| Compound | Symmetry | Method | Result |
|---|---|---|---|
| La<sub>2</sub>Rh<sub>3</sub>IrSi<sub>4</sub> (lanthanum rhodium iridium silicide) | P-4m2 | r2SCAN | shear modulus 89.1 GPa; Young's modulus 219 GPa; Poisson ratio 0.23; density 8.39 g/cm³; hydrostatic bulk modulus 131 GPa; universal anisotropy index 0.64 |
| SrYIrO<sub>6</sub> (strontium yttrium iridium oxide) | P-31c | r2SCAN | resistivity times mean free path along worst axis 79.3 ×10⁻¹⁶ Ω m²; spin polarisation of current 100 % |
| Li4Cu3Cr3Sb2O16 | Cm | r2SCAN+U | magnetisation 0.12 T; spin polarisation at Fermi level 100 % |
| La-Ag-Sn compound La<sub>5</sub>AgSn<sub>3</sub> | P6<sub>3</sub>/mcm | r2SCAN | net spin moment (with spin-orbit coupling) 1.86 μB per formula unit |
| Ba<sub>4</sub>AgO (barium silver oxide) | Cmcm | r2SCAN | log moment slope with log volume 5.03; hydrostatic bulk modulus 9.8 GPa |
| Sr2Ta2O7 | Cmc21 | r2SCAN | hole mass (along c) 1.4 m_e; hole mass (along b) 3.8 m_e; hole mass (along a) 24 m_e |
| CaMnFeAs<sub>2</sub> (calcium manganese iron arsenide) | I-4m2 | r2SCAN | states at the Fermi level 0.14 per eV per atom |
| NaTi5Se8 | C2/m | r2SCAN | states at the Fermi level per eV per atom of its element (Ti 3d) 0.77; states at the Fermi level per eV per atom of its element (Se 4p) 0.057 |
| Pb<sub>2</sub>CuNpO<sub>6</sub> (lead copper neptunium oxide) | C2/m | r2SCAN | hole mass (along b) 2.0 m_e; hole mass (at 2° from c) 2.8 m_e; hole mass (at 2° from the normal to the bc plane) 10 m_e |
| Sn<sub>4</sub>OS<sub>3</sub> | Pmn2<sub>1</sub> | r2SCAN+rVV10 | shear modulus 13.9 GPa; Young's modulus 35.3 GPa; Poisson ratio 0.27; density 4.89 g/cm³; hydrostatic bulk modulus 22.0 GPa; universal anisotropy index 2.3 |
| YbP<sub>2</sub>N<sub>4</sub> | Cc | r2SCAN | formation energy -0.9 eV/atom |
| Y-Ag compound Y<sub>3</sub>Ag<sub>4</sub> | I4/mmm | r2SCAN | resistivity times mean free path along worst axis 51.1 ×10⁻¹⁶ Ω m² |